At the r²SCAN level, CoCuSnBi (P3m1) shows an E_f of 0.17 eV atom⁻¹.